formula & symmetry & system & method & remark & result \\
\hline
gaseous W(NtBu)2(NMe2)2 & - & name: bis(tert-butylimido)bis(dimethylamido)tungsten (BTBMW) & binary-encounter-Bethe (BEB) theory on Hartree-Fock orbitals with an ωB97M-V threshold & not checked against measurements; Hartree-Fock's electronic state may differ from DFT's & total electron-impact ionization cross section at 50 eV 41.8 Å²; total electron-impact ionization cross section at 70 eV 44.7 Å²; total electron-impact ionization cross section at 100 eV 43.8 Å²; total electron-impact ionization cross section at 200 eV 35.0 Å²; total electron-impact ionization cross section at 500 eV 20.6 Å²; total electron-impact ionization cross section at 1000 eV 12.5 Å² \\
clean Si(001) 2×1 & - & reaction Te (adatom) + Si (top layer) → Te (top layer) + Si (adatom) (an adatom's exchange into the top layer), slab model with a 2.36 nm² lateral cell & HSE06-D3(BJ)//r2SCAN+rVV10 & not checked against measurements & reaction energy 0.81 eV \\
bare molybdenum(110) versus amorphous SiO$_2$, OH coverage 4.1 nm⁻² & - & initial uptake of Mo(C6H6)2 after the inhibitor (dimethylamino)trimethylsilane (100 Pa; a full layer wherever it stays), precursor partial pressure 10 Pa & transition-state theory on rev-vdW-DF2//r2SCAN+rVV10 (no better than guessing on published processes) & this method missed its lab check on sticking probabilities; first steps on ideal surfaces, not a film's selectivity; one patch of a glass that a learned potential made; the limits are for a further step that takes 1 s or no time; the slab has a lower form; this approach missed its lab check on selectivity; uptake on Mo(110) is rough; uptake on SiO2 is rough & lower limit of log10 of the uptake rate on Mo(110) over that on SiO2 (150 °C) 30.2; lower limit of log10 of the uptake rate on Mo(110) over that on SiO2 (250 °C) 24.3; upper limit of log10 of the uptake rate on Mo(110) over that on SiO2 (150 °C) 31.4; upper limit of log10 of the uptake rate on Mo(110) over that on SiO2 (250 °C) 27.9 \\
clean Ge(111)-2×2 adatom surface & - & reaction SiH2Cl2(g) → SiH2Cl* + Cl* (dissociative adsorption; SiH2Cl goes to the Ge rest atom and Cl to the Ge adatom) at an adatom and the nearest rest atom (bare Ge and bare Ge), slab model with a 1.66 nm² lateral cell & RPBE//r2SCAN+rVV10 & not checked against measurements & adsorption energy before reaction (negative if bound) 0.19 eV; reaction energy (from the separated reactants to the product) -0.29 eV \\
TaAs & I41md & free-standing 0.62 nm diameter [100] nanowire, 6 atoms per repeat, as Ta3As3 & PBEsol on rescaled r2SCAN geometries & this method missed its lab check on elements' work functions & work function 4.26 eV \\
isolated neutral Cu–I diatomic system & - & lab energies for Cu on stationary I, classical scattering off the repulsive wall of the lowest electronic state found & scalar-relativistic r2SCAN & not checked against measurements & nuclear stopping cross section (at 150 eV) 288 eV Å²; nuclear stopping cross section (at 450 eV) 562 eV Å²; nuclear stopping cross section (at 1501 eV) 1050 eV Å²; nuclear stopping cross section (at 4502 eV) 1670 eV Å² \\
freestanding (100)-oriented film of rocksalt MgO (Fm-3m, 8 cation layers thick) & - & biaxially strained by -2%, no adsorbates & r2SCAN+rVV10 & not checked against measurements & mean cation Bader charge in cation layer 1 (counted from the surface, mean of both faces) 1.67 e; mean cation Bader charge in cation layer 2 (counted from the surface, mean of both faces) 1.66 e; mean cation Bader charge in cation layer 3 (counted from the surface, mean of both faces) 1.66 e; mean cation Bader charge in cation layer 4 (counted from the surface, mean of both faces) 1.66 e \\
Ti(N(CH3)2)2Cl2 adsorbed on Al-terminated Al3Ti(110) & - & - & optB88-vdW//rev-vdW-DF2 & the same calculation in rev-vdW-DF2 missed its lab check on binding energies & harmonic free energy of adsorption at 10 Pa (200 °C) -0.46 eV; harmonic free energy of adsorption at 10 Pa (300 °C) -0.11 eV; harmonic free energy of adsorption at 10 Pa (400 °C) 0.25 eV \\
tetragonal Al$_2$Cu & I4/mcm & interstitial N, theta-phase crystal structure, 96 atomic sites per supercell & r2SCAN meta-GGA & - & shortest N-Al distance 1.89 Å; coordination number of N 4; relaxation volume 6.1 Å³; lowest principal value of the elastic dipole tensor 0.7 eV; middle principal value of the elastic dipole tensor 6.4 eV; highest principal value of the elastic dipole tensor 6.4 eV \\
bare W(110) & - & surface W atom (bonded to H and 10 W, and to As of the adsorbate; level with the adsorbate-free surface's top heavy atom; one of 3 alike) beside reacted AsH3 (split into As (on W) and 3 × H (on W)), coverage 0.88 per nm² & r2SCAN ΔSCF on r2SCAN+rVV10 geometries & its lab check passed, but had no case like this; other products may be lower & core-level W 4f7/2 binding energy (from the Fermi level, calibrated to one measured line) 31.31 eV; core-level W 4f7/2 binding-energy shift (relative to the substrate's own line) -0.08 eV; initial-state part of the W 4f7/2 shift (relative to the substrate's own line) 0.03 eV; final-state (screening) part of the W 4f7/2 shift (relative to the substrate's own line) -0.11 eV \\
In-Ga-Zn oxide (amorphous, 1:1:2 metal atomic ratio) & - & Zn atom (neighbours O at 1.95, 1.98, 2.04 and 2.10 Å; nearest metal Zn at 2.85 Å; 3.1 Å from the defect) at an O vacancy holding one H (charge 0; as H on metal; the missing O was bonded to 1 In and 2 Zn; nearest metals In at 1.6 Å, Zn at 2.2 Å, Zn at 2.4 Å, Zn at 3.1 Å and Ga at 3.4 Å) & LAK on r2SCAN geometries & a learned potential made the glass; it may ionize in a larger cell; this form is never the stable one in HSE06 & net s spin on the atom (in its PAW sphere) 0.001 electrons; net p spin on the atom (in its PAW sphere) 0.000 electrons; net d spin on the atom (in its PAW sphere) 0.000 electrons \\
H$_2$O on the mixed aluminum/rhodium-terminated RhAl (110) surface & - & - & r2SCAN+rVV10//rev-vdW-DF2 & the same calculation in rev-vdW-DF2 missed its lab check & adsorption energy (negative if bound) -0.60 eV \\